- RbK4Cl5 [#65]: r2SCAN+rVV10 total magnetic moment per atom 0.00 μB per atom
- BeGeN2 [I-42d]: PBE total magnetic moment per atom 0.00 μB per atom
- PbLu2Se4 [#10]: r2SCAN+rVV10 total magnetic moment per atom 0.00 μB per atom
- WMoRe2 [#123]: PBE total magnetic moment per atom 0.00 μB per atom
- CsCuCl3 (cesium trichlorocuprate(II)) [#139]: r2SCAN+rVV10 total magnetic moment per atom 0.00 μB per atom
- Sc3Sn [Pm-3m]: r²SCAN total magnetic moment per atom 0.67 μB per atom
- ScRu6P4 [#187]: r²SCAN total magnetic moment per atom 0.00 μB per atom
- OsP3 [#2]: r²SCAN total magnetic moment per atom 0.00 μB per atom
- CaCr2O6 [C2/c]: r2SCAN+rVV10 total magnetic moment per atom 0.22 μB per atom
- ZrS2 (zirconium(IV) sulfide) [#186]: r2SCAN+rVV10 total magnetic moment per atom 0.00 μB per atom
- HfCoH6 [#12]: r²SCAN total magnetic moment per atom 0.00 μB per atom
- Si(CN)Br3 [R3m]: r2SCAN+D4 total magnetic moment per atom 0.00 μB per atom